Calculated properties

Compound & System & Theory & Remark & Result \\
\hline
Y-substituted m-phase HfO₂ (P21/c) with an Y cation fraction of 12.5% and a compensating O-vacancy fraction of 3.12% & in-plane cell vectors of the polar phase's (001) plane scaled by 0% biaxial strain, own orientation of lowest energy, one special quasi-random Hf₂₈Y₄O₆₂ cell & r²SCAN+rVV10 & not checked against measurements & mean static permittivity (at fixed strain) 17.0; static permittivity normal to the film (at fixed strain, with its long axis along the film's normal and its twofold axis in the film's plane) 14.9; mean optical permittivity 4.47; lowest principal static permittivity (at fixed strain) 14.7; middle principal static permittivity (at fixed strain) 17.8; highest principal static permittivity (at fixed strain) 18.4 \\
monoclinic (P21/c) ZrO2 with N on 3.12% of the anion sites and F on 3.12% of the anion sites & Zr₃₂O₆₀N₂F₂ cell at its equilibrium lattice parameters & DFT-r2SCAN & - & mean static permittivity (at fixed strain) 19.9; lowest principal static permittivity (at fixed strain) 16.8; middle principal static permittivity (at fixed strain) 21.0; highest principal static permittivity (at fixed strain) 21.9 \\
rutile TiO₂ codoped with 1 Er_Ti and 1 F_O per 8 f.u. & stress-free monoclinic cell (Cm), most stable ordering examined, axes of the rutile prototype with a ≤ b, constant-strain values for one domain at 0 K & r²SCAN+rVV10 with PBEsol's Born charges and ε∞ & this method missed its lab check; the cell is polar, so this may be a frozen ferroelectric's response; undoped rutile TiO2 comes out much too soft & mean static permittivity 81.7; static permittivity along a 86.7; static permittivity along b 86.7; static permittivity along c 71.8 \\
rutile TiO2 & (101) film clamped to the lattice of RuO2, space group P21/c, the ideal rutile cell's axes, single domain at 0 K and fixed strain & r²SCAN+rVV10 with PBEsol's Born charges and ε∞ & this method missed its lab check; functionals disagree over twofold along one direction; undoped rutile TiO2 comes out much too soft & mean static permittivity 224; static permittivity normal to the film 318; static permittivity along a 233; static permittivity along b 154; static permittivity along c 286 \\
tetragonal (P42/nmc) phase of ZrO₂ doped with Nd on 6.25% of cation sites, with 1.56% of the O sites vacant for charge compensation & in-plane cell vectors of the polar phase's (001) plane scaled by +2% biaxial strain, own orientation of lowest energy, one special quasi-random Zr₃₀Nd₂O₆₃ cell & r²SCAN+rVV10 & this method missed its lab check; the tetragonal cell is distorted, and is tetragonal only on average & mean static permittivity (at fixed strain) 33.3; static permittivity normal to the film (at fixed strain, with its fourfold axis in the film's plane) 38.8; lowest principal static permittivity (at fixed strain) 20.0; middle principal static permittivity (at fixed strain) 35.0; highest principal static permittivity (at fixed strain) 44.8 \\
HfO₂ in the monoclinic P21/c phase with cation-site fractions of 12.5% Y and 6.25% Si and a compensating O-site vacancy fraction of 3.12% & zero external stress, random alloy modelled by one Hf₂₆Y₄Si₂O₆₂ SQS & r²SCAN+rVV10 & - & mean static permittivity (at fixed strain) 16.3; lowest principal static permittivity (at fixed strain) 14.3; middle principal static permittivity (at fixed strain) 16.9; highest principal static permittivity (at fixed strain) 17.8 \\
Hf₀.₅Zr₀.₅O₂ in the tetragonal P42/nmc phase with 3.12% lutetium and 3.12% tantalum substitution on the cation sublattice & zero external stress, random alloy modelled by one Hf₁₅Zr₁₅LuTaO₆₄ SQS & DFT (LDA) & the same calculation in r2SCAN+rVV10 missed its lab check; functionals disagree widely & mean static permittivity (at fixed strain) 51.5; lowest principal static permittivity (at fixed strain) 19.6; middle principal static permittivity (at fixed strain) 65.4; highest principal static permittivity (at fixed strain) 69.5 \\
perovskite SrHfO₃ with 1 substitutional Sr_Hf and 1 V_O in 8 formula units & lowest-energy config. found, stress = 0, SG P1, pseudocubic a ≤ b ≤ c, single domain, 0 K, const. strain & r²SCAN+rVV10 with PBEsol's Born charges and ε∞ & this method missed its lab check & mean static permittivity 27.5; static permittivity along a 26.6; static permittivity along b 28.6; static permittivity along c 27.3 \\
tetragonal (P42/nmc) phase of HfO₂ doped with Ca on 9.38% of cation sites, with 4.69% of the O sites vacant for charge compensation & zero external stress, random alloy modelled by one Hf₂₉Ca₃O₆₁ SQS & DFT-PBEsol & the same calculation in r2SCAN+rVV10 missed its lab check; the tetragonal cell is distorted, and is tetragonal only on average; the cell is held, and may deform if free; nearer to cubic than to tetragonal & mean static permittivity (at fixed strain) 25.1; lowest principal static permittivity (at fixed strain) 21.6; middle principal static permittivity (at fixed strain) 25.6; highest principal static permittivity (at fixed strain) 27.9 \\
monoclinic (P21/c) ZrO2 with Al on 12.5% of the cation sites, Ti on 6.25% of the cation sites and compensating vacancies on 3.12% of the O sites & stress-free, one quasi-random Zr26Al4Ti2O62 cell & DFT-PBEsol & - & mean static permittivity (at fixed strain) 20.2; lowest principal static permittivity (at fixed strain) 17.1; middle principal static permittivity (at fixed strain) 20.5; highest principal static permittivity (at fixed strain) 23.1 \\
Hf-substituted perovskite SrTiO₃ (1 Hf on Ti sites per 4 formula units) & (001) thin film at an equibiaxial strain of 0%, P1 phase, pseudocubic coordinates with a ≤ b, single-domain response at fixed strain and 0 K & DFT (LDA) & the same calculation in r2SCAN+rVV10 missed its lab check; for one orientation of the dopants; the cell is polar, so this may be a frozen ferroelectric's response; its symmetry isn't settled; omits the quantum motion that keeps real SrTiO3 non-polar & mean static permittivity 115; static permittivity normal to the film 63.4; static permittivity along a 119; static permittivity along b 164; static permittivity along c 63.4 \\
rutile TiO₂/SnO₂ (110) superlattice & 1 and 1 cation planes in turn, stress-free, space group Pm, the ideal rutile cell's axes a ≤ b, single domain at 0 K and fixed strain & DFT (LDA) & the same calculation in r2SCAN+rVV10 missed its lab check; the cell is polar, so this may be a frozen ferroelectric's response; undoped rutile TiO2 comes out much too soft & mean static permittivity 54.8; static permittivity normal to the layers 23.7; static permittivity along a 23.9; static permittivity along b 23.9; static permittivity along c 117 \\